Formula & Symmetry & Case & Functional & DOS within ~0.2 eV of EF [states/eV per atom] & Mean carrier speed at the Fermi energy [10⁵ m/s] \\
\hline
rhombohedral BaNiCu₂ & R3m & (0001) plane strained biaxially by +2%, remaining dimensions unchanged & LDA & 0.564 & 4.928 \\